Calculations on Sn-site In in Pb₅Sn₂Se₇ (P1̄) (substitution level 1/4) with PET-OMat-S (machine-learned potential) yield a ΔE_sub of 0.11 eV.
With HISS, we obtain for a neutral Ti antisite on the Si site in TiPd₅Si (P4/mmm) (cell size N_atoms = 28) a DOS near EF (about ±0.4 eV) of 0.205 states/eV per atom.
Calculations on O-site S (next to 4 Ba and 2 Sr) in ordered Ba₀.₇₅Sr₀.₂₅O (Cmmm) (12.5% S-doped) with HSE06 yield a theoretical maximum bandgap in the neighbourhood of the Fermi energy of 3.422 eV and a theoretical highest occupied to lowest unoccupied eigenvalue gap of 3.422 eV.
With PET-OMAD-S (machine-learned potential), we obtain for a neutral Te vacancy (site 5 of 6) in BiSb₂GaTe₆ (Cm) (30-atom cell, chemical potentials of the pure elements) (remark: doubtful: it includes the strain energy of another functional's geometry) a formation energy E_f of 1.29 eV.
Calculations on ordered PbSn₂S₁.₅Se₁.₅ (101̄0) (P3̄m1) (film thickness 7.2 Å) with HSE06 (remark: doubtful: it includes the strain energy of another functional's geometry) yield a surface energy of 0.20 J/m².
With PBEsol, we obtain for PdTi₂Ge₂ (100) (P4/mbm) (film thickness 12.8 Å) a DOS near EF (about ±0.2 eV) of 0.879 states/eV per atom.
With optPBE-vdW, we obtain for KVSe₂ (112̄0) (P6₃/mmc) (film thickness 3.5 Å) a maximum site-projected spin moment of 1.940 μB.
Calculations on Fe₃Pt₂Pd (001) (P2/m) (film thickness 19.6 Å) with EAM (force field) yield a surface energy of 2.59 J/m².